Within r²SCAN, initial state alone, CsAgTe2 (P4/nmm) (element: Te) is found to have a mean initial-state estimate of the Te 3d5/2 binding energy of 571.68 eV and a range of the initial-state estimates of Te 3d5/2 over the sites of 0.75 eV.